Computed values

Cu(111) (bare) versus SiOCH, represented by methylated amorphous SiO2 with 2.8 Si–CH3 and 1.4 OH per nm², initial uptake of trimethylaluminium with no inhibitor, precursor partial pressure 10 Pa
functional: transition-state theory on r²SCAN+rVV10 (no better than guessing on published processes)
remark: this method missed its lab check on sticking probabilities; first steps on ideal surfaces, not a film's selectivity; one patch of a glass that a learned potential made; the limits are for a further step that takes 1 s or no time; the slab may have a lower form; this approach missed its lab check on selectivity; uptake on Cu(111) may be too high
lower bound on log10(r_uptake on Cu(111) / r_uptake on SiOCH) at 150 °C: -2.6
lower bound on log10(r_uptake on Cu(111) / r_uptake on SiOCH) at 250 °C: -2.9
lower bound on log10(r_uptake on Cu(111) / r_uptake on SiOCH) at 350 °C: -2.7
upper bound for the uptake rate on Cu(111) relative to that on SiOCH, as log10, at 150 °C: 0.0
upper bound for the uptake rate on Cu(111) relative to that on SiOCH, as log10, at 250 °C: 0.1
upper bound for the uptake rate on Cu(111) relative to that on SiOCH, as log10, at 350 °C: 0.5